DFT results

compound; symmetry; case; method; remark; result
TiMgN2; I4_1/amd, #141; on the lattice of MgTaN2; LDA (VWN); -; near-Fermi-level density of states (DOS, window half-width ≈ 0.2 eV) 0.027 states/eV per atom
VWSi4; P4/nmm, #129; -; HSE03; -; calculated band-gap energy 0.00 eV
NaRb2TlF6; R-3; -1.5% biaxial strain in the (0001) plane; PBEsol; -; "lowest optical-branch frequency at the BZ center (negative for an imaginary mode) -37.84 cm-1; orientationally averaged electronic relative permittivity εr,∞ 2.319; orientationally averaged refractive index in the long-wavelength limit 1.523; birefringence n∥ − n⊥ relative to the optic axis -0.001"
Zr2SSeTe2; P3m1, #156; -3% biaxial strain in the (0001) plane, other dimensions held; r²SCAN+rVV10; without LO-TO splitting; ω_max(Γ) 312 cm-1
Li2KSb; R3m, #160; -; PBEsol+D3(BJ)+SOC; doubtful: it includes the strain energy of another functional's geometry; formation energy from the elements -0.52 eV per atom
TlRbSiSe3; P1, #1; -; SG4; doubtful: it includes the strain energy of another functional's geometry; formation energy from the elements -0.68 eV per atom
GaAl2Cu3S6; C2/m, #12; -; HSE06; -; atomic volume 18.9 A^3/atom
SnTiBa2O6; Fm-3m, #225; at 1.5 GPa; CAM-B3LYP; -; calculated band-gap energy 7.92 eV